{"compound": "Ba3ZrTi2O9", "space_group": "P-3m1", "system": "neutral Ba vacancy (site 1 of 2), 30-atom cell, from the pure elements", "method": "GGA-PBEsol", "energy of formation [eV]": 8.9}
{"compound": "CrMnV4", "space_group": "#123", "system": "(110) slab, 4.1 Å film", "method": "r²SCAN+rVV10", "workfunction [eV]": 4.7}